First-principles data

transition-state theory on rev-vdW-DF2//r2SCAN+rVV10 gives the reaction Hf(OiPr)4 → C12H27HfO4* + H* (by C-H scission; Hf(OiPr)4 = tetraisopropoxohafnium) at a full inhibitor layer of butanethiol (bound by BuSH → C4H9S* + ½ H2; 6.1 per nm²) on pristine W(110) (at a gas pressure of 10 Pa, in a 1.48 nm² simulation cell) (remark: not checked against measurements; from a constrained structure, not a true saddle; the inhibitors move aside, over an unknown barrier; with estimated vibrations) an activation energy of the reaction from the adsorbed state, from the local Arrhenius slope at 250 °C of 4.66 eV, a lg(k/s⁻¹) for the reaction starting from the adsorbed state, 250 °C of -35.2 and a log10 of the reactive uptake coefficient at 250 °C of -50.0.

transition-state theory on rev-vdW-DF2//r2SCAN+rVV10 gives the reaction HfCl4 → HfCl3* + Cl* at a full inhibitor layer of 1,3-diisopropylimidazol-2-ylidene (bound by IiPr → C9H15N2* + ½ H2; 1.9 per nm²) on bare Ru(0001) (1.57 nm² cell, gas at 10 Pa) (remark: not checked against measurements; an unconfirmed saddle; the inhibitors move aside, over an unknown barrier; with estimated vibrations) an activation energy of the reaction from the adsorbed state, from the local Arrhenius slope at 250 °C of 1.47 eV, a lg(k/s⁻¹) for the reaction starting from the adsorbed state, 250 °C of -2.2, a lg(k<sub>rev</sub>/s⁻¹), T = 250 °C of -2.0 and a log10 of the reactive uptake coefficient at 250 °C of -15.7.